Simulation summary

trigonal Ca<sub>10</sub>(PO<sub>4</sub>)<sub>6</sub>Se in P-3, no. 147
functional: DFT-r2SCAN
position of the strongest Raman peak: 950 cm⁻¹
strongest Raman peak area as % of total spectral area: 36
absolute Raman efficiency of the dominant peak: 51 ×10⁻⁹ per cm per sr
summed Raman efficiency ΣS_i (all peaks): 140 ×10⁻⁹ per cm per sr
isotropic average of the electronic dielectric tensor: 2.98

Al2Si2O5(OH)4 in P1
functional: r²SCAN+rVV10 and r²SCAN
position of the strongest Raman peak: 3814 cm⁻¹
strongest Raman peak area as % of total spectral area: 29
absolute Raman efficiency of the dominant peak: 42 ×10⁻⁹ per cm per sr
summed Raman efficiency ΣS_i (all peaks): 140 ×10⁻⁹ per cm per sr
isotropic average of the electronic dielectric tensor: 2.47

orthorhombic GaAl<sub>4</sub>Sb<sub>5</sub> in Imm2, no. 44
functional: r²SCAN+rVV10 and r²SCAN
position of the strongest Raman peak: 317 cm⁻¹
strongest Raman peak area as % of total spectral area: 15
absolute Raman efficiency of the dominant peak: 590 ×10⁻⁹ per cm per sr
summed Raman efficiency ΣS_i (all peaks): 4000 ×10⁻⁹ per cm per sr
isotropic average of the electronic dielectric tensor: 10.92

Rb2Se3 in Cmc21
functional: r²SCAN+rVV10 and r²SCAN
position of the strongest Raman peak: 246 cm⁻¹
strongest Raman peak area as % of total spectral area: 44
absolute Raman efficiency of the dominant peak: 16000 ×10⁻⁹ per cm per sr
summed Raman efficiency ΣS_i (all peaks): 36000 ×10⁻⁹ per cm per sr
isotropic average of the electronic dielectric tensor: 5.08

monoclinic Ba<sub>2</sub>GeS<sub>5</sub> in Cm, no. 8
functional: r²SCAN+rVV10 and r²SCAN
position of the strongest Raman peak: 379 cm⁻¹
strongest Raman peak area as % of total spectral area: 25
absolute Raman efficiency of the dominant peak: 1200 ×10⁻⁹ per cm per sr
summed Raman efficiency ΣS_i (all peaks): 4800 ×10⁻⁹ per cm per sr
isotropic average of the electronic dielectric tensor: 4.97

monoclinic Cu<sub>2</sub>ZnSiSe<sub>3</sub>S in Cm, no. 8
functional: DFT-r2SCAN
position of the strongest Raman peak: 263 cm⁻¹
strongest Raman peak area as % of total spectral area: 39
absolute Raman efficiency of the dominant peak: 4000 ×10⁻⁹ per cm per sr
summed Raman efficiency ΣS_i (all peaks): 10000 ×10⁻⁹ per cm per sr
isotropic average of the electronic dielectric tensor: 7.90

tetragonal ZnNi(CN)<sub>4</sub> in P4<sub>2</sub>/mcm, no. 132
functional: DFT-r2SCAN
position of the strongest Raman peak: 2274 cm⁻¹
strongest Raman peak area as % of total spectral area: 41
absolute Raman efficiency of the dominant peak: 280 ×10⁻⁹ per cm per sr
summed Raman efficiency ΣS_i (all peaks): 690 ×10⁻⁹ per cm per sr
isotropic average of the electronic dielectric tensor: 2.68

orthorhombic Na<sub>3</sub>BeAlSi<sub>2</sub>O<sub>8</sub> in P2<sub>1</sub>2<sub>1</sub>2, no. 18
functional: DFT-r2SCAN
position of the strongest Raman peak: 955 cm⁻¹
strongest Raman peak area as % of total spectral area: 13
absolute Raman efficiency of the dominant peak: 6.7 ×10⁻⁹ per cm per sr
summed Raman efficiency ΣS_i (all peaks): 50 ×10⁻⁹ per cm per sr
isotropic average of the electronic dielectric tensor: 2.39

Heusler Co<sub>2</sub>TiAl
functional: DFT-r2SCAN
position of the strongest Raman peak: 240 cm⁻¹

BaAgAuGeS4 in C2
functional: r²SCAN+rVV10 and r²SCAN
position of the strongest Raman peak: 347 cm⁻¹
strongest Raman peak area as % of total spectral area: 29
absolute Raman efficiency of the dominant peak: 2100 ×10⁻⁹ per cm per sr
summed Raman efficiency ΣS_i (all peaks): 7200 ×10⁻⁹ per cm per sr
isotropic average of the electronic dielectric tensor: 6.23

Mg2(PO4)Cl in Pna21
functional: DFT-r2SCAN
position of the strongest Raman peak: 960 cm⁻¹
strongest Raman peak area as % of total spectral area: 51
absolute Raman efficiency of the dominant peak: 34 ×10⁻⁹ per cm per sr
summed Raman efficiency ΣS_i (all peaks): 68 ×10⁻⁹ per cm per sr
isotropic average of the electronic dielectric tensor: 2.64

tetragonal SrMg<sub>2</sub>V<sub>2</sub>O<sub>8</sub> in I4<sub>1</sub>cd, no. 110
functional: DFT-r2SCAN
position of the strongest Raman peak: 901 cm⁻¹
strongest Raman peak area as % of total spectral area: 22
absolute Raman efficiency of the dominant peak: 120 ×10⁻⁹ per cm per sr
summed Raman efficiency ΣS_i (all peaks): 550 ×10⁻⁹ per cm per sr
isotropic average of the electronic dielectric tensor: 3.55

CaAu2SnSe4 in I222
functional: r²SCAN+rVV10 and r²SCAN
position of the strongest Raman peak: 183 cm⁻¹
strongest Raman peak area as % of total spectral area: 58
absolute Raman efficiency of the dominant peak: 10000 ×10⁻⁹ per cm per sr
summed Raman efficiency ΣS_i (all peaks): 18000 ×10⁻⁹ per cm per sr
isotropic average of the electronic dielectric tensor: 7.21

BaAlSiH in P3m1
functional: DFT-r2SCAN
position of the strongest Raman peak: 140 cm⁻¹
strongest Raman peak area as % of total spectral area: 40
absolute Raman efficiency of the dominant peak: 7400 ×10⁻⁹ per cm per sr
summed Raman efficiency ΣS_i (all peaks): 18000 ×10⁻⁹ per cm per sr
isotropic average of the electronic dielectric tensor: 12.03

orthorhombic SrCaSi in Pnma, no. 62
functional: DFT-r2SCAN
position of the strongest Raman peak: 229 cm⁻¹
strongest Raman peak area as % of total spectral area: 44
absolute Raman efficiency of the dominant peak: 5300 ×10⁻⁹ per cm per sr
summed Raman efficiency ΣS_i (all peaks): 12000 ×10⁻⁹ per cm per sr
isotropic average of the electronic dielectric tensor: 12.16

1T-HfS<sub>2</sub>
functional: r²SCAN+rVV10 and r²SCAN
position of the strongest Raman peak: 335 cm⁻¹
strongest Raman peak area as % of total spectral area: 78
absolute Raman efficiency of the dominant peak: 2100 ×10⁻⁹ per cm per sr
summed Raman efficiency ΣS_i (all peaks): 2700 ×10⁻⁹ per cm per sr
isotropic average of the electronic dielectric tensor: 7.49
measured: electronic permittivity = 6.2 (CdI2 type, in the basal plane, 298 K, infrared reflectance)

rhombohedral MgInGaO<sub>4</sub> in R3m, no. 160
functional: DFT-r2SCAN
position of the strongest Raman peak: 598 cm⁻¹
strongest Raman peak area as % of total spectral area: 39
absolute Raman efficiency of the dominant peak: 37 ×10⁻⁹ per cm per sr
summed Raman efficiency ΣS_i (all peaks): 96 ×10⁻⁹ per cm per sr
isotropic average of the electronic dielectric tensor: 3.67

orthorhombic BaSi<sub>2</sub>O<sub>2</sub>N<sub>2</sub> in Cmc2<sub>1</sub>, no. 36
functional: DFT-r2SCAN
position of the strongest Raman peak: 415 cm⁻¹
strongest Raman peak area as % of total spectral area: 18
absolute Raman efficiency of the dominant peak: 24 ×10⁻⁹ per cm per sr
summed Raman efficiency ΣS_i (all peaks): 130 ×10⁻⁹ per cm per sr
isotropic average of the electronic dielectric tensor: 3.59

SrSiP2 in I-42d
functional: DFT-r2SCAN
position of the strongest Raman peak: 218 cm⁻¹
strongest Raman peak area as % of total spectral area: 26
absolute Raman efficiency of the dominant peak: 760 ×10⁻⁹ per cm per sr
summed Raman efficiency ΣS_i (all peaks): 3000 ×10⁻⁹ per cm per sr
isotropic average of the electronic dielectric tensor: 8.50

monoclinic Sn<sub>4</sub>SeS<sub>3</sub> in Pm, no. 6
functional: r²SCAN+rVV10 and r²SCAN
position of the strongest Raman peak: 145 cm⁻¹
strongest Raman peak area as % of total spectral area: 17
absolute Raman efficiency of the dominant peak: 16000 ×10⁻⁹ per cm per sr
summed Raman efficiency ΣS_i (all peaks): 95000 ×10⁻⁹ per cm per sr
isotropic average of the electronic dielectric tensor: 13.14

MgB12C2 in Imma
functional: DFT-r2SCAN
position of the strongest Raman peak: 1024 cm⁻¹
strongest Raman peak area as % of total spectral area: 38
absolute Raman efficiency of the dominant peak: 1000 ×10⁻⁹ per cm per sr
summed Raman efficiency ΣS_i (all peaks): 2600 ×10⁻⁹ per cm per sr
isotropic average of the electronic dielectric tensor: 7.39

NaLa2(CO3)3F in P-6m2
functional: DFT-r2SCAN
position of the strongest Raman peak: 263 cm⁻¹
strongest Raman peak area as % of total spectral area: 43
absolute Raman efficiency of the dominant peak: 99 ×10⁻⁹ per cm per sr
summed Raman efficiency ΣS_i (all peaks): 230 ×10⁻⁹ per cm per sr
isotropic average of the electronic dielectric tensor: 2.98

thortveitite (Sc<sub>2</sub>Si<sub>2</sub>O<sub>7</sub>)
functional: DFT-r2SCAN
position of the strongest Raman peak: 422 cm⁻¹
strongest Raman peak area as % of total spectral area: 18
absolute Raman efficiency of the dominant peak: 31 ×10⁻⁹ per cm per sr
summed Raman efficiency ΣS_i (all peaks): 170 ×10⁻⁹ per cm per sr
isotropic average of the electronic dielectric tensor: 3.33

monoclinic Bi<sub>10</sub>Mo<sub>3</sub>O<sub>24</sub> in C2, no. 5
functional: DFT-r2SCAN
position of the strongest Raman peak: 877 cm⁻¹
strongest Raman peak area as % of total spectral area: 20
absolute Raman efficiency of the dominant peak: 650 ×10⁻⁹ per cm per sr
summed Raman efficiency ΣS_i (all peaks): 3200 ×10⁻⁹ per cm per sr
isotropic average of the electronic dielectric tensor: 5.14

dehydroxylated pyrophyllite (Al<sub>2</sub>Si<sub>4</sub>O<sub>11</sub>) in P-1, no. 2
functional: r²SCAN+rVV10 and r²SCAN
position of the strongest Raman peak: 250 cm⁻¹
strongest Raman peak area as % of total spectral area: 40
absolute Raman efficiency of the dominant peak: 28 ×10⁻⁹ per cm per sr
summed Raman efficiency ΣS_i (all peaks): 71 ×10⁻⁹ per cm per sr
isotropic average of the electronic dielectric tensor: 2.37

triclinic ZnIn<sub>2</sub>SeS<sub>3</sub> in P1, no. 1
functional: r²SCAN+rVV10 and r²SCAN
position of the strongest Raman peak: 182 cm⁻¹
strongest Raman peak area as % of total spectral area: 33
absolute Raman efficiency of the dominant peak: 1500 ×10⁻⁹ per cm per sr
summed Raman efficiency ΣS_i (all peaks): 4500 ×10⁻⁹ per cm per sr
isotropic average of the electronic dielectric tensor: 5.92

WMo3Se8 in P-6m2
functional: r²SCAN+rVV10 and r²SCAN
position of the strongest Raman peak: 247 cm⁻¹
strongest Raman peak area as % of total spectral area: 46
absolute Raman efficiency of the dominant peak: 2200 ×10⁻⁹ per cm per sr
summed Raman efficiency ΣS_i (all peaks): 4700 ×10⁻⁹ per cm per sr
isotropic average of the electronic dielectric tensor: 12.59

tetragonal K<sub>5</sub>Pr<sub>4</sub>Si<sub>4</sub>O<sub>16</sub>F in I-4, no. 82
functional: DFT-r2SCAN
position of the strongest Raman peak: 843 cm⁻¹
strongest Raman peak area as % of total spectral area: 16
absolute Raman efficiency of the dominant peak: 25 ×10⁻⁹ per cm per sr
summed Raman efficiency ΣS_i (all peaks): 160 ×10⁻⁹ per cm per sr
isotropic average of the electronic dielectric tensor: 3.08

tetragonal Cu<sub>2</sub>GaBSe<sub>4</sub> in I-4, no. 82
functional: DFT-r2SCAN
position of the strongest Raman peak: 198 cm⁻¹
strongest Raman peak area as % of total spectral area: 33
absolute Raman efficiency of the dominant peak: 3700 ×10⁻⁹ per cm per sr
summed Raman efficiency ΣS_i (all peaks): 11000 ×10⁻⁹ per cm per sr
isotropic average of the electronic dielectric tensor: 9.01

orthorhombic BaYAgSe<sub>3</sub> in Cmcm, no. 63
functional: r²SCAN+rVV10 and r²SCAN
position of the strongest Raman peak: 180 cm⁻¹
strongest Raman peak area as % of total spectral area: 26
absolute Raman efficiency of the dominant peak: 220 ×10⁻⁹ per cm per sr
summed Raman efficiency ΣS_i (all peaks): 840 ×10⁻⁹ per cm per sr
isotropic average of the electronic dielectric tensor: 6.58

monoclinic SnV<sub>4</sub>O<sub>12</sub> in C2, no. 5
functional: DFT-r2SCAN
position of the strongest Raman peak: 1041 cm⁻¹
strongest Raman peak area as % of total spectral area: 11
absolute Raman efficiency of the dominant peak: 130 ×10⁻⁹ per cm per sr
summed Raman efficiency ΣS_i (all peaks): 1100 ×10⁻⁹ per cm per sr
isotropic average of the electronic dielectric tensor: 3.78

monoclinic Hf<sub>2</sub>Se<sub>3</sub>S<sub>3</sub> in Pm, no. 6
functional: r²SCAN+rVV10 and r²SCAN
position of the strongest Raman peak: 410 cm⁻¹
strongest Raman peak area as % of total spectral area: 44
absolute Raman efficiency of the dominant peak: 9300 ×10⁻⁹ per cm per sr
summed Raman efficiency ΣS_i (all peaks): 21000 ×10⁻⁹ per cm per sr
isotropic average of the electronic dielectric tensor: 7.69